Q: What does PBE give for ordered Si0.5Ge0.5O2 (space group No. 14) (+2.25% biaxial strain in the (001) plane)?
A: The hole effective mass mh* harmonically averaged over directions is 1.411 m_e, the ΔE vs. the undeformed cell is 10.48 meV atom⁻¹ and the average in-plane normal stress (+ tensile, − compressive) is 8.310 GPa.

Q: What does PBE give for ordered InGa0.5Al1.5PN2 (space group No. 1) (+1.2% biaxial strain in the (001) plane) (remark: doubtful)?
A: The hole effective mass mh* harmonically averaged over directions is 0.393 m_e.

Task: estimate the LDA result for lithium niobate (space group No. 12).
Answer: hole effective mass mh* harmonically averaged over directions 1.458 m_e

Q: What does PBEsol give for Cd5Zn2SSe6 (space group R3m) (+1.5% biaxial strain in the (10-10) plane)?
A: The hole effective mass mh* harmonically averaged over directions is 0.181 m_e, the ΔE vs. the undeformed cell is 2.983 meV atom⁻¹ and the average in-plane normal stress (+ tensile, − compressive) is 1.224 GPa.

Q: What does PBE give for AuLaO6Ti2 (space group No. 123) (remark: doubtful)?
A: The hole effective mass mh* harmonically averaged over directions is 1.351 m_e.

Q: What does PBEsol+D3 give for Mg2ZnO3 (space group P-3m1) (-1% biaxial strain in the (11-20) plane)?
A: The hole effective mass mh* harmonically averaged over directions is 1.071 m_e.

Task: estimate the PBEsol result for O8Si3Ti (space group No. 160) (-4.5% uniaxial strain along [1-100]).
Answer: hole effective mass mh* harmonically averaged over directions 1.401 m_e, ΔE vs. the undeformed cell 13.07 meV atom⁻¹ and longitudinal stress in uniaxial tension (+) or compression (−) -4.671 GPa

Task: estimate the r²SCAN+D4 result for ordered In0.75Ga0.25Se (space group No. 6) (-1.2% uniaxial strain along [100]).
Answer: hole effective mass mh* harmonically averaged over directions 0.214 m_e